Cs2TlLaF6 [P21/c] was studied in DFT-r2SCAN, where its field gradient Vzz (Cs) equals -4.46 ×10²¹ V/m², its field gradient's asymmetry (Cs) equals 0.37, its quadrupole coupling size (Cs) equals 0.370 MHz, its highest NQR line (Cs) equals 0.078 MHz, its field gradient Vzz (Tl) equals -2.16 ×10²¹ V/m² and its field gradient's asymmetry (Tl) equals 0.79. KNaBeI4 [P21/m] was studied in r2SCAN+rVV10, where its field gradient Vzz (K) equals -0.63 ×10²¹ V/m², its field gradient's asymmetry (K) equals 0.21, its quadrupole coupling size (K) equals 0.920 MHz, its highest NQR line (K) equals 0.463 MHz, its field gradient Vzz (Na) equals 0.37 ×10²¹ V/m² and its field gradient's asymmetry (Na) equals 0.62.